DFT results

1. Sb in place of one Ni atom 0.7 Å below the Ni-terminated δ-Ni2Si(100) surface, axes b < a < c, Sb relaxes off the site: r2SCAN+rVV10 on rescaled rev-vdW-DF2 geometries (remark: the same calculation in rev-vdW-DF2 missed its lab check on pure metals; the clean slab may be magnetic) ΔE for host + SbH3(g) → host with Sb replacing one Ni + 3/2 H2(g) + Ni(s, ferromagnetic) -1.54 eV